BaAgInGe2 [I-4m2] | r2SCAN | ωp: 2.89 eV | Fermi velocity vF (rms): 6.14 ×10⁵ m/s | ρλ: 39.2 ×10⁻¹⁶ Ω m² | minimum plasma frequency: 2.86 eV | maximum plasma energy ħω_p: 2.93 eV | electrical resistivity times electron mean free path (ρ·λ) for transport along the best axis: 36.4 ×10⁻¹⁶ Ω m²
SrLaPd [Cmcm] | r2SCAN+rVV10 | ωp: 3.33 eV | Fermi velocity vF (rms): 3.95 ×10⁵ m/s | ρλ: 18.7 ×10⁻¹⁶ Ω m² | minimum plasma frequency: 2.49 eV | maximum plasma energy ħω_p: 4.19 eV | electrical resistivity times electron mean free path (ρ·λ) for transport along the best axis: 12.2 ×10⁻¹⁶ Ω m²
Pd9In2Bi [P4/mmm] | r2SCAN | ωp: 3.50 eV | Fermi velocity vF (rms): 3.63 ×10⁵ m/s | ρλ: 17.7 ×10⁻¹⁶ Ω m² | minimum plasma frequency: 3.20 eV | maximum plasma energy ħω_p: 3.64 eV | electrical resistivity times electron mean free path (ρ·λ) for transport along the best axis: 17.1 ×10⁻¹⁶ Ω m²
Ti2WRh9 [R3m] | r2SCAN | ωp: 4.61 eV | Fermi velocity vF (rms): 4.18 ×10⁵ m/s | ρλ: 10.3 ×10⁻¹⁶ Ω m² | minimum plasma frequency: 3.83 eV | maximum plasma energy ħω_p: 4.96 eV | electrical resistivity times electron mean free path (ρ·λ) for transport along the best axis: 9.28 ×10⁻¹⁶ Ω m²
Ni2PtAl [I-4m2] | r2SCAN | ωp: 5.23 eV | Fermi velocity vF (rms): 3.18 ×10⁵ m/s | ρλ: 9.12 ×10⁻¹⁶ Ω m² | minimum plasma frequency: 4.62 eV | maximum plasma energy ħω_p: 6.28 eV | electrical resistivity times electron mean free path (ρ·λ) for transport along the best axis: 7.46 ×10⁻¹⁶ Ω m²
Ru2HfIn [Fm-3m] | r2SCAN | ωp: 4.14 eV | Fermi velocity vF (rms): 3.39 ×10⁵ m/s | ρλ: 10.5 ×10⁻¹⁶ Ω m²
Ta2NbW3Mo6 [Immm] | r2SCAN | ωp: 7.05 eV | Fermi velocity vF (rms): 7.94 ×10⁵ m/s | ρλ: 8.30 ×10⁻¹⁶ Ω m² | minimum plasma frequency: 6.96 eV | maximum plasma energy ħω_p: 7.16 eV | electrical resistivity times electron mean free path (ρ·λ) for transport along the best axis: 8.12 ×10⁻¹⁶ Ω m²
Sr2CaPt2 [Immm] | r2SCAN | ωp: 3.30 eV | Fermi velocity vF (rms): 5.75 ×10⁵ m/s | ρλ: 26.9 ×10⁻¹⁶ Ω m² | minimum plasma frequency: 2.74 eV | maximum plasma energy ħω_p: 4.09 eV | electrical resistivity times electron mean free path (ρ·λ) for transport along the best axis: 17.7 ×10⁻¹⁶ Ω m²
TiFeGa2 [P4/mmm] | r2SCAN | ωp: 2.47 eV | Fermi velocity vF (rms): 3.58 ×10⁵ m/s | ρλ: 32.2 ×10⁻¹⁶ Ω m² | minimum plasma frequency: 2.45 eV | maximum plasma energy ħω_p: 2.51 eV | electrical resistivity times electron mean free path (ρ·λ) for transport along the best axis: 30.1 ×10⁻¹⁶ Ω m²
Sr2CuAsP [Pmmn] | r2SCAN+rVV10 | ωp: 2.58 eV | Fermi velocity vF (rms): 4.53 ×10⁵ m/s | ρλ: 34.5 ×10⁻¹⁶ Ω m² | minimum plasma frequency: 0.87 eV | maximum plasma energy ħω_p: 3.83 eV | electrical resistivity times electron mean free path (ρ·λ) for transport along the best axis: 16.1 ×10⁻¹⁶ Ω m²
Cu3SF2 [Imm2] | r2SCAN | ωp: 2.92 eV | Fermi velocity vF (rms): 3.60 ×10⁵ m/s | ρλ: 21.6 ×10⁻¹⁶ Ω m² | minimum plasma frequency: 0.80 eV | maximum plasma energy ħω_p: 4.88 eV | electrical resistivity times electron mean free path (ρ·λ) for transport along the best axis: 7.89 ×10⁻¹⁶ Ω m²
Y5Se [Cm] | r2SCAN | ωp: 1.47 eV | Fermi velocity vF (rms): 2.04 ×10⁵ m/s | ρλ: 49.7 ×10⁻¹⁶ Ω m² | minimum plasma frequency: 1.07 eV | maximum plasma energy ħω_p: 1.87 eV | electrical resistivity times electron mean free path (ρ·λ) for transport along the best axis: 33.7 ×10⁻¹⁶ Ω m²
CoRh9Pt2 [P4/mmm] | r2SCAN | ωp: 6.12 eV | Fermi velocity vF (rms): 4.07 ×10⁵ m/s | ρλ: 5.83 ×10⁻¹⁶ Ω m² | minimum plasma frequency: 5.66 eV | maximum plasma energy ħω_p: 6.34 eV | electrical resistivity times electron mean free path (ρ·λ) for transport along the best axis: 5.45 ×10⁻¹⁶ Ω m²
NbPd12Cu6 [R-3] | r2SCAN | ωp: 3.21 eV | Fermi velocity vF (rms): 4.00 ×10⁵ m/s | ρλ: 20.9 ×10⁻¹⁶ Ω m² | minimum plasma frequency: 2.97 eV | maximum plasma energy ħω_p: 3.65 eV | electrical resistivity times electron mean free path (ρ·λ) for transport along the best axis: 16.8 ×10⁻¹⁶ Ω m²
Mn5As4 [Cmc21] | r2SCAN | ωp: 2.35 eV | Fermi velocity vF (rms): 3.21 ×10⁵ m/s | ρλ: 34.2 ×10⁻¹⁶ Ω m² | minimum plasma frequency: 1.72 eV | maximum plasma energy ħω_p: 3.02 eV | electrical resistivity times electron mean free path (ρ·λ) for transport along the best axis: 22.4 ×10⁻¹⁶ Ω m²
ScCu2Al2 [I4/mmm] | r2SCAN | ωp: 6.20 eV | Fermi velocity vF (rms): 7.01 ×10⁵ m/s | ρλ: 9.26 ×10⁻¹⁶ Ω m² | minimum plasma frequency: 5.80 eV | maximum plasma energy ħω_p: 6.40 eV | electrical resistivity times electron mean free path (ρ·λ) for transport along the best axis: 8.62 ×10⁻¹⁶ Ω m²